Simulation summary

orthorhombic YbLiSb (Pnma, #62) by r²SCAN -> mean atomic volume 23.7 A^3/atom
orthorhombic LuHTe (Pnma, #62) by HSE -> calculated minimum direct band gap 2.44 eV